DFT results

With r2SCAN+rVV10, we obtain for C11H13BrN2O2S2 (P-1) an electron density of states mass of 4.6 m_e, an effective density of conduction states at 300 K of 2.5e+20 per cm³, a distance to the next conduction band of 0.03 eV, a hole mass of 7.3 m_e, a hole density of states mass of 9.1 m_e and an effective density of valence states at 300 K of 6.9e+20 per cm³.
With r2SCAN+U, we obtain for tetragonal FeGe2O4 (P4122, tetragonal) an electron density of states mass of 0.50 m_e, an effective density of conduction states at 300 K of 8.8e+18 per cm³, a distance to the next conduction band of its spin of 0.59 eV, a distance to the conduction bottom of the other spin of 0.22 eV, a hole mass of 1.5 m_e and a hole density of states mass of 1.8 m_e.
With r2SCAN+U, we obtain for tetragonal Nb2WO6 (P42/mnm, tetragonal) an electron density of states mass of 1.6 m_e, an effective density of conduction states at 300 K of 5.2e+19 per cm³, a distance to the next conduction band of its spin of 0.31 eV, a hole mass of 1.5 m_e, a hole density of states mass of 4.7 m_e and an effective density of valence states at 300 K of 2.6e+20 per cm³.
With r2SCAN, we obtain for triclinic Th9PaO20 (P-1, triclinic) an electron density of states mass of 5.7 m_e, an effective density of conduction states at 300 K of 3.4e+20 per cm³, a distance to the next conduction band of its spin of 0.11 eV, a distance to the conduction bottom of the other spin of 0.19 eV, a hole density of states mass of 13 m_e and an effective density of valence states at 300 K of 1.2e+21 per cm³.
With r2SCAN+rVV10, we obtain for monoclinic KFeSe2 (C2/c, monoclinic) an electron density of states mass of 4.3 m_e, an effective density of conduction states at 300 K of 2.3e+20 per cm³, a distance to the next conduction band of its spin of 0.02 eV, a hole mass of 1.1 m_e, a hole density of states mass of 1.9 m_e and an effective density of valence states at 300 K of 6.7e+19 per cm³.
With r2SCAN+rVV10, we obtain for monoclinic PdSe2O5 (C2/c, monoclinic) an electron density of states mass of 4.7 m_e, an effective density of conduction states at 300 K of 2.5e+20 per cm³, a distance to the next conduction band of 0.83 eV, a hole mass of 2.5 m_e, a hole density of states mass of 7.0 m_e and an effective density of valence states at 300 K of 4.6e+20 per cm³.
Calculations on triclinic C5H6N10O (P-1, triclinic) with r2SCAN+rVV10 yield an electron density of states mass of 11 m_e, an effective density of conduction states at 300 K of 9.6e+20 per cm³, a distance to the next conduction band of 0.21 eV, a hole density of states mass of 22 m_e, an effective density of valence states at 300 K of 2.6e+21 per cm³ and a distance to the next valence band of 0.05 eV.
With r2SCAN+rVV10, we obtain for triclinic C14H13N3O8 (P-1, triclinic) an electron density of states mass of 9.2 m_e, an effective density of conduction states at 300 K of 7e+20 per cm³, a distance to the next conduction band of 0.00 eV, a hole mass of 5.0 m_e, a hole density of states mass of 4.7 m_e and an effective density of valence states at 300 K of 2.5e+20 per cm³.
Calculations on orthorhombic Rb2AgMgCl5 (Cmc21, orthorhombic) with r2SCAN+rVV10 yield an electron density of states mass of 0.49 m_e, an effective density of conduction states at 300 K of 8.5e+18 per cm³, a distance to the next conduction band of 0.70 eV, a hole mass of 4.9 m_e, a hole density of states mass of 6.0 m_e and an effective density of valence states at 300 K of 3.7e+20 per cm³.
With r2SCAN, we obtain for monoclinic K3CeSc2S6 (C2/m, monoclinic) an electron density of states mass of 1.2 m_e, an effective density of conduction states at 300 K of 3.3e+19 per cm³, a distance to the next conduction band of its spin of 0.17 eV, a distance to the conduction bottom of the other spin of 0.05 eV, a hole density of states mass of 22 m_e and an effective density of valence states at 300 K of 2.5e+21 per cm³.
Calculations on orthorhombic La3PS6 (Cmc21, orthorhombic) with r2SCAN+rVV10 yield an electron density of states mass of 4.5 m_e, an effective density of conduction states at 300 K of 2.4e+20 per cm³, a distance to the next conduction band of 0.00 eV, a hole mass of 1.8 m_e, a hole density of states mass of 3.9 m_e and an effective density of valence states at 300 K of 2e+20 per cm³.
With r2SCAN+rVV10, we obtain for triclinic Rb2PbO2 (P-1, triclinic) an electron density of states mass of 0.88 m_e, an effective density of conduction states at 300 K of 2.1e+19 per cm³, a distance to the next conduction band of 0.57 eV, a hole mass of 3.1 m_e, a hole density of states mass of 3.5 m_e and an effective density of valence states at 300 K of 1.7e+20 per cm³.